At the DFT-PBE level, CuPt-ordered InGaSb2 shows a lattice constant a of 4.546 Å, a lattice constant c of 22.31 Å, a density of 5.342 g/cm³, a mean distance to the nearest neighbour of 2.740 Å and a shortest distance between two atoms of 2.691 Å.
According to DFT-PBE, vanadium replacing Si in CsCl-type SiRu (1 out of 16) has a lattice constant a of 2.941 Å, a mean distance from the doped site to its 8 nearest neighbours of 2.571 Å and a change in volume per atom of 0.407 %.
According to DFT-PBEsol, Ge4S7Se [R3m] has a lattice constant a of 6.945 Å and a lattice constant c of 16.78 Å.
At the DFT-r2SCAN level, Li replacing Hg (site 1 of 4) in CdHg3Te4 [No. 25] (1 out of 12) shows a lattice constant a of 4.634 Å, a lattice constant b of 18.61 Å, a lattice constant c of 6.490 Å, a mean distance from the doped site to its 4 nearest neighbours of 2.740 Å and a change in volume per atom of -1.524 %.
At the DFT-PBE level, N replacing O (site 6 of 8) in MgZnO2 [No. 6] (x_N = 12.5%) shows a lattice constant a of 5.725 Å, a lattice constant b of 3.287 Å, a lattice constant c of 10.59 Å, a mean distance from the doped site to its 4 nearest neighbours of 2.035 Å and a change in volume per atom of 1.355 %.
At the DFT-PBE level, a (0001) thin film of titanium (Ti) (approximately 14 Å thick) shows a lattice constant a of 2.934 Å, a mean distance to the nearest neighbour of 2.779 Å and a height between the outermost atoms of 11.39 Å.
According to DFT-PBEsol, Hf3C2N [No. 71] has a lattice constant a of 3.234 Å, a lattice constant b of 4.562 Å and a lattice constant c of 9.701 Å.
At the DFT-PBEsol level, Lu2Pd2In [No. 127] shows a lattice constant a of 7.543 Å, a lattice constant c of 3.574 Å, a density of 11.07 g/cm³, a mean distance to the nearest neighbour of 2.806 Å and a shortest distance between two atoms of 2.752 Å.
At the DFT-PBEsol level, germanium (Ge) [No. 164] shows a lattice constant a of 4.017 Å and a lattice constant c of 6.603 Å.
At the DFT-r2SCAN level, Cd substituting for Al (next to 9 Al and 5 Ru) in Ru2Al3 [I4/mmm] (1 in 27) shows a lattice constant a of 3.078 Å, a lattice constant c of 14.42 Å, a mean distance from the doped site to its 14 nearest neighbours of 2.819 Å and a change in volume per atom of 1.041 %.
According to DFT-r2SCAN, Al replacing Ti (site 2 of 2) in HfZrTi2O8 [No. 44] (x_Al = 25%) has a lattice constant a of 6.661 Å, a lattice constant b of 6.655 Å, a lattice constant c of 6.180 Å, a mean distance from the doped site to its 6 nearest neighbours of 1.953 Å and a change in volume per atom of -1.073 %.
According to DFT-r2SCAN, In2Ga9GeAs12 [No. 156] (middle dopant pair) has a lattice constant a of 8.145 Å, a lattice constant c of 20.00 Å and a shortest distance between the two Ge atoms of 5.740 Å.
According to rev-vdW-DF2, N replacing Se (site 2 of 3) in W2SSe3 [No. 156] (1 out of 12) has a lattice constant a of 3.247 Å, a lattice constant c of 12.88 Å, a mean distance from the doped site to its 3 nearest neighbours of 2.017 Å and a change in volume per atom of -1.607 %.
According to DFT-r2SCAN, Sc substituting for Zr (6-fold site) in Zr2Mo2C3Si [P63mc] (25% Sc) has a lattice constant a of 3.189 Å, a lattice constant c of 23.22 Å, a mean distance from the doped site to its 6 nearest neighbours of 2.317 Å and a change in volume per atom of -0.779 %.
According to DFT-PBEsol, WC-type tantalum nitride has a lattice constant a of 2.924 Å, a lattice constant c of 2.871 Å, a density of 15.23 g/cm³, a mean distance to the nearest neighbour of 2.216 Å and a shortest distance between two atoms of 2.216 Å. When TaN (P-6m2) is measured, a = 2.936, c = 2.885 Å (B_h). When TaN (phase not stated) is measured, the density is 14.1 g/cm³ (X-ray density).
At the DFT-r2SCAN level, Na replacing Pb in Sn3PbSe4 [No. 221] (1 out of 4) shows a lattice constant a of 6.023 Å and a change in volume per atom of -1.295 %.